At the PBE+D3(BJ) level, SbSBr (Pnma) shows a lowest zone-center optical phonon frequency (negative if imaginary) of 30.82 cm^-1, an average high-frequency dielectric constant of 8.800 and a zero-frequency electronic refractive index (directional average) of 2.966.